optB88-vdW//rev-vdW-DF2 run on AlClI₃ on η2-CuAl(001) with mixed Al/Cu termination (cell axes ordered b < c < a) (remark: the same calculation in rev-vdW-DF2 missed its lab check) finished: formation energy (against Al(s), HCl(g), HI(g) and H2(g)) = -7.38 eV
HSE06 run on interstitial hydrogen close to the interface between Si₃N₄ and GaN(11̄00), 1.3 Å into the amorphous Si3N4 from interface 2, bonded to 1 N at charge +1, bonded to 1 Si at charge -1, Fermi level at the VBM of GaN, against H2 molecules (remark: one site in one model; not checked against measurements) finished: formation energy (charge -1) = 4.26 eV